Calculated properties

- Ni2IrPt in R-3m, rhombohedral: r2SCAN ρλ along the worst axis 13.9 ×10⁻¹⁶ Ω m²
- CsNb4Br11 in Pmma: r2SCAN+rVV10 dE_g/dP -18.9 meV/GPa, calculated band gap volume deformation potential 0.48 eV, calculated volume deformation potential of the minimum direct band gap 0.28 eV, bulk modulus of elasticity 25.6 GPa